DFT results

We ran PET-OMat-S (machine-learned potential) on neutral Li in an interstitial position (Li<sub>i</sub>) in hexagonal MoSe<sub>4</sub>W in P-6m2, hexagonal (24-atom cell, from the pure elements) (remark: doubtful: it includes the strain energy of another functional's geometry) and found that its E<sub>form</sub> is -0.63 eV.

When a neutral Bi vacancy (site 2 of 2) in Ag2BiO3 in Pc (24-atom cell, from the pure elements) is calculated with PBE (remark: doubtful: it includes the strain energy of another functional's geometry), the E<sub>form</sub> is 4.60 eV.

When a neutral O monovacancy (V<sub>O</sub>) (next to 4 Ti) in orthorhombic Hf<sub>3</sub>N<sub>4</sub>O<sub>6</sub>Ti<sub>3</sub> in Amm2, orthorhombic (48-atom cell, from the pure elements) is calculated with r2SCAN, the E<sub>form</sub> is 5.33 eV.

When a neutral H interstitial in W4GeSi7 in Amm2 (36-atom cell, from the pure elements) is calculated with r2SCAN, the E<sub>form</sub> is 1.55 eV.

When a neutral Mg monovacancy (V<sub>Mg</sub>) in inverse spinel Ga<sub>2</sub>MgO<sub>4</sub> in Imma, orthorhombic (28-atom cell, from the pure elements) is calculated with PBEsol, the E<sub>form</sub> is 8.99 eV.

When neutral Si on the Cu site (Si<sub>Cu</sub>) in stannite Cu<sub>2</sub>HgSiTe<sub>4</sub> (32-atom cell, from the pure elements) is calculated with PET-OMAD-S (machine-learned potential), the E<sub>form</sub> is 2.11 eV.

When a neutral Ni-on-Mo antisite (next to 8 Al and 2 Cu) in Mo2CuNiAl8 in P4/mmm (24-atom cell, from the pure elements) is calculated with r2SCAN (remark: doubtful: it includes the strain energy of another functional's geometry), the E<sub>form</sub> is 0.86 eV.

We ran revTPSS on a neutral F monovacancy (V<sub>F</sub>) in rhombohedral F<sub>3</sub>In in R-3c, rhombohedral (32-atom cell, In-rich) (remark: doubtful: it includes the strain energy of another functional's geometry) and found that its E<sub>form</sub> is 1.52 eV.

We ran MS2 on a neutral H interstitial in normal spinel Mg2SnO4 in Fd-3m (28-atom cell, from the pure elements) (remark: doubtful: it includes the strain energy of another functional's geometry) and found that its E<sub>form</sub> is 1.55 eV.

When a neutral Sc monovacancy (V<sub>Sc</sub>) (site 2 of 2) in rhombohedral GaN<sub>5</sub>Sc<sub>4</sub> in R-3m, rhombohedral (40-atom cell, from the pure elements) is calculated with PET-OMat-S (machine-learned potential), the E<sub>form</sub> is 8.69 eV.

When neutral O in an interstitial position (O<sub>i</sub>) in monoclinic Be<sub>4</sub>CdS<sub>3</sub>Se<sub>2</sub> in Cm, monoclinic (30-atom cell, from the pure elements) is calculated with SCAN (remark: doubtful: it includes the strain energy of another functional's geometry), the E<sub>form</sub> is -1.11 eV.

We ran PBEsol on a neutral Zr monovacancy (V<sub>Zr</sub>) in tetragonal HfO<sub>8</sub>TiZr<sub>2</sub> in I-42m, tetragonal (24-atom cell, from the pure elements) (remark: doubtful) and found that its E<sub>form</sub> is 15.11 eV.

We ran PBE on neutral C on the Si site (C<sub>Si</sub>) (site 5 of 5) in rhombohedral C<sub>3</sub>Ge<sub>2</sub>Si<sub>5</sub> in R3m, rhombohedral (30-atom cell, from the pure elements) (remark: doubtful: it includes the strain energy of another functional's geometry) and found that its E<sub>form</sub> is 3.66 eV.

We ran PBE on a neutral Si self-interstitial (Si<sub>i</sub>) in tetragonal NiP<sub>4</sub>Si<sub>3</sub> in I-42m, tetragonal (32-atom cell, from the pure elements) (remark: doubtful: it includes the strain energy of another functional's geometry) and found that its E<sub>form</sub> is 3.63 eV.

We ran PBEsol on neutral Cr on the Mo site (Cr<sub>Mo</sub>) in orthorhombic Cr<sub>2</sub>MoSi<sub>6</sub> in C222, orthorhombic (36-atom cell, from the pure elements) (remark: doubtful: it includes the strain energy of another functional's geometry) and found that its E<sub>form</sub> is 0.40 eV.

When a neutral S monovacancy (V<sub>S</sub>) in rhombohedral RbS<sub>2</sub>Y in R-3m, rhombohedral (28-atom cell, from the pure elements) is calculated with MACE-MPA-0 (machine-learned potential), the E<sub>form</sub> is 4.11 eV.